1. SrMg2MnSe4 (No. 63): r²SCAN electron effective mass along [100] 0.84 m_0, effective mass of electrons along the crystallographic b axis 1.8 m_0, m_e* along c 2.0 m_0
2. CdZr2TeO8 (No. 65): r²SCAN electron effective mass along [100] 0.42 m_0, effective mass of electrons along the crystallographic b axis 0.60 m_0, m_e* along c 5.0 m_0
3. K3PbMg2Cl9 (P-3m1): r2SCAN+rVV10 in-plane (ab) electron effective mass 1.2 m_0, m_e* along c 3.8 m_0
4. AgIBr4 (No. 15): r2SCAN+rVV10 m_e* at 8° from the (100) plane normal 0.70 m_0, electron effective mass at 8° from the c axis 0.96 m_0, effective mass of electrons along the crystallographic b axis 11 m_0
5. Cd3O2(SO4) (No. 2): r²SCAN effective mass of electrons at an angle of 19° to [10−1] 0.34 m_0, effective mass of electrons at an angle of 17° to [1−11] 0.36 m_0, effective mass of electrons at an angle of 10° to [110] 0.37 m_0
6. NiSn(BO3)2 (No. 148): r2SCAN+U in-plane (ab) electron effective mass 0.52 m_0, m_e* along c 1.1 m_0
7. C6N4S2Cl2 (No. 14): r2SCAN+rVV10 effective mass of electrons along the crystallographic b axis 0.77 m_0, m_e* at 6° from the (100) plane normal 5.7 m_0, electron effective mass at 6° from the c axis 23 m_0
8. RbBrCl4 (No. 2): r2SCAN+rVV10 effective mass of electrons at an angle of 16° to [1−11] 0.53 m_0, conduction-band effective mass at 18° to the b direction 11 m_0, effective mass of electrons at an angle of 11° to [10−1] 22 m_0
9. InRuI6 (No. 5): r2SCAN+rVV10 m_e* at 2° from the (100) plane normal 2.1 m_0, electron effective mass at 2° from the c axis 4.6 m_0, effective mass of electrons along the crystallographic b axis 5.8 m_0
10. MoO2ICl (No. 9): r2SCAN+rVV10 m_e* along c 0.26 m_0, electron effective mass m* parallel to the reciprocal axis a* 2.1 m_0, effective mass of electrons along the crystallographic b axis 12 m_0
11. MgV3O8 (C2/c): r2SCAN+U effective mass of electrons at an angle of 2° to [101] 12 m_0, effective mass of electrons at an angle of 18° to [10−1] 13 m_0, effective mass of electrons along the crystallographic b axis 18 m_0
12. KCdPuTe3 (No. 63): r2SCAN+rVV10 m_e* along c 1.9 m_0, electron effective mass along [100] 6.6 m_0
13. RbH2SeI (No. 51): r2SCAN+rVV10 m_e* along c 0.36 m_0, electron effective mass along [100] 0.42 m_0, effective mass of electrons along the crystallographic b axis 0.46 m_0
14. Rb2PtI4Br2 (No. 139): r2SCAN+rVV10 in-plane (ab) electron effective mass 0.33 m_0, m_e* along c 0.55 m_0
15. BaBeAsH (No. 129): r²SCAN in-plane (ab) electron effective mass 0.34 m_0, m_e* along c 0.86 m_0
16. ZnCrO4 (C2/m): r²SCAN effective mass of electrons at an angle of 21° to [10−1] 2.9 m_0, effective mass of electrons along the crystallographic b axis 3.1 m_0, effective electron mass m*_e (∥ [101]) 14 m_0
17. C22H32NiO4P2S4 (P-1): r2SCAN+rVV10 effective mass of electrons at an angle of 5° to [110] 22 m_0
18. BaCe2ZnN4 (Cmcm): r²SCAN electron effective mass along [100] 3.0 m_0, m_e* along c 20 m_0, effective mass of electrons along the crystallographic b axis 32 m_0
19. ordered CsMg0.5Zn0.5P (No. 72): r2SCAN+rVV10 electron effective mass along [100] 0.29 m_0, m_e* along c 0.30 m_0, effective mass of electrons along the crystallographic b axis 1.1 m_0
20. Ca2CrWO6 (No. 2): r2SCAN+U effective mass of electrons at an angle of 20° to [1−1−1] 0.56 m_0, m_e* at 20° from a 0.62 m_0, electron effective mass at 26° from the normal to the ac plane 27 m_0
21. C7H12N12O4S (No. 2): r2SCAN+rVV10 conduction-band effective mass at 7° to the b direction 4.6 m_0, m_e* at 7° from the (100) plane normal 12 m_0
22. RaGaAlO4 (No. 150): r²SCAN in-plane (ab) electron effective mass 0.37 m_0, m_e* along c 0.44 m_0
23. Th3WN6 (No. 36): r²SCAN electron effective mass along [100] 1.4 m_0, m_e* along c 2.5 m_0, effective mass of electrons along the crystallographic b axis 2.8 m_0
24. HgRh(SO4)2 (No. 2): r²SCAN m_e* at 17° from the (100) plane normal 3.3 m_0, effective mass of electrons at an angle of 12° to [011] 3.4 m_0, electron effective mass at 22° from the normal to the ac plane 9.3 m_0